Simulation summary

a shorted capacitor of polar (Pca21) Hf0.5Zr0.5O2 (001) between RuAl(110) electrodes (8 cation planes thick, ordered alloy, CsCl-type RuAl strained to fit the film, abrupt single-domain model, polarization counted from cubic fluorite, with 1/2 O added for each outermost cation at its top interface, polarized away from the top interface) was studied in spin-polarized r²SCAN+rVV10 on geometries relaxed without spin (remark: the same calculation in HSE06 missed its lab check), where its electron barrier (interface that the polarization points away from) equals 1.66 eV, its electron barrier (interface that the polarization points toward) equals 1.69 eV, its hole barrier (interface that the polarization points away from) equals 2.96 eV and its hole barrier (interface that the polarization points toward) equals 2.93 eV.